formula  symmetry  method  remark  result
Ti2SnSSe5  P3m1  r²SCAN+D3(BJ)  without LO-TO splitting  highest zone-center phonon 329 cm⁻¹
TiNbSe4  P2/m  optB88-vdW  -  density of states within about 0.4 eV of the Fermi level 0.551 states/eV per atom
rock-salt scandium phosphide  Fm-3m  r2SCAN  without LO-TO splitting  highest zone-center phonon 301 cm⁻¹
YAgSe2  P3m1  PBEsol  -  elastic constant C13 47.08 GPa; elastic constant C33 88.06 GPa; elastic constant C44 8.45 GPa; Poisson's ratio (Hill average) 0.386; longitudinal speed of sound in a polycrystal 3.785 km/s; transverse speed of sound in a polycrystal 1.632 km/s